Simulation summary

interfacial carbon interstitial in coincidence-matched tetragonal MoSi2(110)/3C-SiC(111) with the SiC slab terminated by Si, most stable interstitial site, 0.71 nm² per solute atom, 4:9 coincidence of surface unit cells, 0.1° in-plane rotation, strain in SiC of -2% and -2.3%; r²SCAN (remark: not checked against measurements; an idealized interface, with no sites tried inside the SiC); segregation energy referenced to an interstitial site in bulk MoSi2 (negative values favor segregation) -4.80 eV
interstitial nitrogen atom at the commensurate interface between tetragonal MoSi2(110) and the Ta-terminated (0001) surface of WC-type TaN, A = 0.71 nm² per solute, coincidence lattice of 4:9 surface meshes, azimuthal rotation 0.1°, TaN strained by 2.8% and 2.5%; RPBE (remark: not checked against measurements; an idealized interface, with no sites tried inside the TaN); minimum segregation energy over all sites, referenced to an interstitial site in bulk MoSi2 (negative = attractive) -4.00 eV